Simulation summary

LiRuAlSi in F-43m by DFT (r2SCAN) → formation energy from the elements -0.43 eV/atom
ordered K0.5Na0.5GaTi2O6 in P-1 by r2SCAN+rVV10 → formation energy from the elements -2.86 eV/atom
LuCo4Si2 in P42/mnm by DFT (r2SCAN) → formation energy from the elements -0.44 eV/atom
K6O(SO4)2 in Fm-3m by hybrid DFT (HSE06) → formation energy from the elements -1.77 eV/atom
RbKSeO3 in P-3m1 by DFT (r2SCAN) → formation energy from the elements -1.61 eV/atom
BiV3O9 in C222_1 by r2SCAN+rVV10 → formation energy from the elements -2.28 eV/atom
Hf8Cu5Pb2 in P4/mmm by DFT (r2SCAN) → formation energy from the elements -0.12 eV/atom
KSr2Cr4P4 in I4mm by r2SCAN+rVV10 → formation energy from the elements -0.70 eV/atom
PbGd15O24 in P1 by DFT (r2SCAN) → formation energy from the elements -3.55 eV/atom
Sr3N2H4 in C2/m by DFT (r2SCAN) → formation energy from the elements -0.72 eV/atom
Ni7Zn6Ge2 in R-3m by DFT (r2SCAN) → formation energy from the elements -0.23 eV/atom
alpha-tin monosulfide by DFT (r2SCAN) → formation energy from the elements -0.49 eV/atom [lab value: formation enthalpy -100 kJ/mol (298 K)]
ordered W0.5Mo0.5O3 in Pnma by r2SCAN+U → formation energy from the elements -2.02 eV/atom
AgCu2VTe4 in P-42m by DFT (r2SCAN) → formation energy from the elements -0.28 eV/atom
Ba7Bi7O18 in P-1 by r2SCAN+U → formation energy from the elements -2.12 eV/atom
SnMoO4F2 in P-1 by r2SCAN+rVV10 → formation energy from the elements -2.22 eV/atom
Mg24OsMo7N32 in Cm by r2SCANh → formation energy from the elements -0.93 eV/atom
KNaSr3Ir8Si8 in Cmmm by r2SCAN+rVV10 → formation energy from the elements -0.81 eV/atom
AgVP2S6 in P2/c by r2SCAN+rVV10 → formation energy from the elements -0.53 eV/atom
PbAcBi11Sc10TiO36 in P1 by DFT (r2SCAN) → formation energy from the elements -2.53 eV/atom
NiGaF7 in P2_1/c by r2SCAN+rVV10 → formation energy from the elements -2.18 eV/atom
cadmium thioaluminate in Pnma by DFT (r2SCAN) → formation energy from the elements -1.13 eV/atom
BaIr2P2 in I4/mmm by r2SCAN+rVV10 → formation energy from the elements -0.97 eV/atom
MgMnSc4Se8 in F-43m by DFT (r2SCAN) → formation energy from the elements -1.76 eV/atom
Na2CuBeAl3Si2 in Imm2 by DFT (r2SCAN) → formation energy from the elements -0.08 eV/atom
BeAl2SiO6 in C2 by r2SCAN+rVV10 → formation energy from the elements -3.17 eV/atom
CsPS4 in C222_1 by r2SCAN+rVV10 → formation energy from the elements -0.69 eV/atom
BaZr2Ir3PtAl2 in P4/nmm by DFT (r2SCAN) → formation energy from the elements -0.91 eV/atom
TlPo2 in Pnnm by r2SCAN+rVV10 → formation energy from the elements -0.01 eV/atom
La7PmBi7IO32 in P1 by DFT-PBEsol → formation energy from the elements -1.99 eV/atom
sodium yttrium sulfide in R-3m by DFT (r2SCAN) → formation energy from the elements -2.15 eV/atom
La2Sc3O7 in C2/m by DFT (r2SCAN) → formation energy from the elements -3.67 eV/atom